[vdW-DF-cx] PdGeSi (space group I4mm): N(E) within ~0.2 eV of E_F = 0.478 states/eV per atom, mean Fermi speed = 8.164 10⁵ m/s
[OFR2] TiCu3 (space group Pmmn), uniaxial strain ∥ [010]: -3%: N(E) within ~0.2 eV of E_F = 0.654 states/eV per atom
[GGA-PBEsol] WS (space group I4_1md): N(E) within ~0.2 eV of E_F = 0.664 states/eV per atom, mean Fermi speed = 4.513 10⁵ m/s, Drude ħω_p (rms average over x, y and z) = 5.713 eV, unscreened plasma energy in the basal plane = 6.358 eV, ħω_p,c = 4.132 eV, product of resistivity and electron mean free path, averaged over directions = 8.110 10⁻¹⁶ Ω m²
[SOGGA] In2Al2N3As (space group Pm): N(E) within ~0.2 eV of E_F = 0.123 states/eV per atom
[GGA-PBEsol] Ir2CoNi (space group C2/m), uniaxial strain ∥ [100]: +1.5%: N(E) within ~0.2 eV of E_F = 1.365 states/eV per atom, mean Fermi speed = 3.258 10⁵ m/s, spin polarization near E_F = -11.59 %, largest atomic spin magnetic moment = 1.565 μ_B, E(ε) − E(0) = 3.778 meV/atom, uniaxial stress σ (positive in tension) = 6.348 GPa
[vdW-DF3-opt1] BaPdRhGe2 (space group I-4m2), with the lattice vectors of BaCoRhGe2: N(E) within ~0.2 eV of E_F = 0.641 states/eV per atom
[GFN1-xTB (tight binding)] Zr2S (space group P6_3/mmc), uniaxial strain ∥ [0001]: -1.5%: N(E) within ~0.2 eV of E_F = 3.771 states/eV per atom, E(ε) − E(0) = 1.205 meV/atom, uniaxial stress σ (positive in tension) = -1.618 GPa
[GGA-PBEsol] V3Nb3Pt2 (space group R32), with the lattice vectors of Ta3Nb3Pt2: N(E) within ~0.2 eV of E_F = 1.451 states/eV per atom, spin polarization near E_F = 17.98 %, largest atomic spin magnetic moment = 0.343 μ_B